DFT results

Q: What does DD-RSH-CAM give for the point defect Cr_i in IGZO (ZnInGaO4) (R3m) (remark: a lower state may be missing; less sure for a partly filled d or f shell; the host's gap may be too wide; the guest may have taken a host atom's site; this method missed its lab check)?
A: The (4+/3+) CTL above the VBM is 1.22 eV and the (4+/3+) CTL below the CBM is 3.25 eV.

Q: What does r2SCAN+rVV10 give for the reaction Mo(PhEt)2 → Mo(PhEt)* + PhEt (Mo(PhEt)2 = bis(ethylbenzene)molybdenum) on methyl-terminated amorphous SiO2 with residual OH (2.8 Si-CH3 and 1.4 OH per nm²), a model of SiOCH (1.45 nm² cell) (remark: this method missed its lab check on barriers; a higher saddle may lie on the way; a lower path may exist; an approximate top, which may be no true saddle; one patch of a glass that a learned potential made; the saddle covers only part of the step; the saddle may be that of another motion; the slab may have a lower form)?
A: The activation energy Ea referenced to the adsorbed state is 2.41 eV and the ΔE‡ relative to the separated reactants is 1.51 eV.